Computed values

| crystal | space group | method | remark | Fermi surface area (both spin channels included) [Å⁻²] | average Fermi velocity [×10⁵ m/s] | density of states at the Fermi level [states/(eV atom)] |
|---|---|---|---|---|---|---|
| YCoGe2 | Cmcm | GGA-PBEsol | not checked against measurements | 23.1 | 5.68 | 0.451 |